{"compound": "Na2PbMnCl6", "space_group": "R3", "system": "neutral Na vacancy (site 1 of 2), 30-atom cell", "method": "MGGAC", "calculated max. energy gap near E_F [eV]": 1.763, "calculated E_gap (HOMO-LUMO) [eV]": 0.399}
{"compound": "TiSn3S6Se2", "space_group": "C2", "system": "neutral S vacancy (site 1 of 3), 24-atom cell", "method": "HSE06", "calculated max. energy gap near E_F [eV]": 0.707, "calculated E_gap (HOMO-LUMO) [eV]": 0.707}
{"compound": "lutetium(III) oxide (Lu2O3)", "space_group": "R-3c, rhombohedral", "system": "substitutional nitrogen impurity at the oxygen site (N_O), substituted fraction x = 1/18", "method": "HSE06", "calculated max. energy gap near E_F [eV]": 2.471, "calculated E_gap (HOMO-LUMO) [eV]": 2.326, "net magnetic moment of the simulation cell (spin only) [μB]": 1, "highest spin moment of any atom [μB]": 0.740, "observed": "undoped Lu2O3 (Ia-3): band gap 5.5 eV"}
{"compound": "Ti5Pt5Ge3Si2", "space_group": "Cm, monoclinic", "system": "substitutional gallium impurity at the silicon site (Ga_Si) (site 2 of 2), substituted fraction x = 1/6", "method": "HSE06", "calculated max. energy gap near E_F [eV]": 1.507, "calculated E_gap (HOMO-LUMO) [eV]": 0.000}
{"compound": "ilmenite-type zinc metagermanate", "system": "substitutional niobium impurity at the germanium site (Nb_Ge), substituted fraction x = 1/8", "method": "HSE06", "calculated max. energy gap near E_F [eV]": 3.537, "calculated E_gap (HOMO-LUMO) [eV]": 0.828, "net magnetic moment of the simulation cell (spin only) [μB]": 1, "highest spin moment of any atom [μB]": 0.541}
{"compound": "MgV2HfO6", "space_group": "R3, rhombohedral", "system": "neutral missing vanadium atom (Va_V) (site 1 of 2), cell size N_atoms = 40", "method": "r2SCAN", "calculated max. energy gap near E_F [eV]": 0.400, "calculated E_gap (HOMO-LUMO) [eV]": 0.400}
{"compound": "InAlP2", "space_group": "I-42d, tetragonal", "system": "substitutional germanium impurity at the indium site (Ge_In), substituted fraction x = 1/8", "method": "PBEsol", "calculated max. energy gap near E_F [eV]": 0.865, "calculated E_gap (HOMO-LUMO) [eV]": 0.000, "observed": "Al0.5In0.5P (alloy, F-43m): smallest direct gap 2.61 eV (film, 6e+17 carriers per cm³, p-type cladding layer in laser structure, photoreflectance)"}
{"compound": "MgSc2SnN4", "space_group": "Pmm2, orthorhombic", "system": "substitutional cadmium impurity at the scandium site (Cd_Sc) (site 1 of 2), substituted fraction x = 1/8", "method": "HSE06", "remark": "doubtful: the moment doesn't fit the electron count, so bands are partly filled on this k-mesh", "calculated max. energy gap near E_F [eV]": 1.463, "calculated E_gap (HOMO-LUMO) [eV]": 0.000, "net magnetic moment of the simulation cell (spin only) [μB]": 0.750, "highest spin moment of any atom [μB]": 0.159}
{"compound": "Cd2Hg2SSe3", "space_group": "Pm, monoclinic", "system": "substitutional chlorine impurity at the selenium site (Cl_Se) (site 1 of 3), substituted fraction x = 1/12", "method": "HSE06", "calculated max. energy gap near E_F [eV]": 0.704, "calculated E_gap (HOMO-LUMO) [eV]": 0.000}
{"compound": "cesium tetrafluoroaurate (CsAuF4)", "space_group": "C2/m, monoclinic", "system": "substitutional platinum impurity at the gold site (Pt_Au) (site 2 of 2), substituted fraction x = 1/4", "method": "HSE06", "remark": "doubtful", "calculated max. energy gap near E_F [eV]": 2.098}
{"compound": "Sr4RuGaO8", "space_group": "Cmmm, orthorhombic", "system": "neutral missing oxygen atom (V_O) (next to 1 Ru), cell size N_atoms = 28", "method": "HSE06", "remark": "not the ground state; doubtful", "calculated max. energy gap near E_F [eV]": 1.088}
{"compound": "wurtz-stannite copper zinc silicon sulfide", "system": "substitutional gallium impurity at the copper site (Ga_Cu), with 25% gallium", "method": "HSE06", "calculated max. energy gap near E_F [eV]": 2.080, "calculated E_gap (HOMO-LUMO) [eV]": 2.080, "observed": "undoped Cu2ZnSiS4 (wurtz-stannite, Pmn21): band gap 3.1 eV (indirect, E parallel to c, extrapolated to 0 K)"}